First-principles data

At the PBEsol level, the (100) surface of CaO2 (calcium peroxide) in No. 33 (7.0 Å thick) shows an electron affinity of 1.56 eV.

According to HSE06, the (010) surface of BaScAuS3 in P21/m (3.9 Å film) has an electron affinity of 2.22 eV.